Computed values

phonons at Γ and the response to a field (r2SCAN+rVV10) predicts that rhombohedral BS (temperature: 300, carriers: holes, doping: 19) has an AMSET input static dielectric constant ε_0 of 6.4 and an effective PO phonon energy ħω_PO of 85 meV.

at 0 K, r2SCAN+rVV10 predicts that B3 MgTe has a largest clamped electro-optic coefficient of 1.50 pm/V, a n³r^S in the optimum orientation of 16.6 pm/V and a highest ratio of constant-strain n³r to relative permittivity along the field of 2.31 pm/V.

r2SCAN predicts that CsLaS6 (space group No. 125) has an atomic volume of 26.7 A^3/atom.

HSE06 gives SrCaZnBiAs (space group No. 156) a magnetic moment per atom of 0.00 μB per atom.

r2SCAN gives HgZn2F6 (space group P-31m) a D_calc of 6.25 g/cm^3, an energy above the lowest-energy combination of other phases of 22 meV per atom and an E_coh of 3.21 eV atom⁻¹.

r2SCAN predicts that RbZnAlP2 (space group No. 156) has an atomic volume of 22.9 A^3/atom.

r2SCAN predicts that Sr2MgO2F2 (space group No. 139) has a formation energy from the elements of -3.40 eV atom⁻¹.

r2SCAN+rVV10 predicts that chalcopyrite InAlAs2 has a min ω_opt(Γ) of 66 cm^-1 and a max. Gamma-point phonon frequency (incl. LO/TO splitting) of 376 cm^-1.

r2SCAN, averaged at 300 K gives PbV2O6 (space group No. 160) an average hole effective mass of 1.22 mₑ.

HSE06 gives ZrCuSiAs-type LaZnAsO (space group No. 129) an atomic volume of 19.1 A^3/atom.

r2SCAN+rVV10 gives Cs2Te2S (space group No. 9) a magnetic moment per atom of 0.00 μB per atom.

r2SCAN gives LuZrF7 (space group P21) a magnetic moment per atom of 0.00 μB per atom.